Simulation summary

cubic C [Fd-3m, cubic], substitutional Cr, neutral, 2 unpaired electrons; r²SCAN; nearest-neighbor Cr–C distance (4 C atoms) 1.78 angstrom; Cr–C stretching force constant for the 4 nearest C neighbors 28.5 eV/Å²